Computed values

According to rev-vdW-DF2, NH3 adsorbed on Ir(211) with a precoverage of 1.8 CH2CHCH2 nm⁻² (periodic surface cell of 1.09 square nanometres) has a nearest surface Ir distance from adsorbate N of 2.15 angstrom and a largest N-H bond length inside the adsorbate of 1.03 angstrom.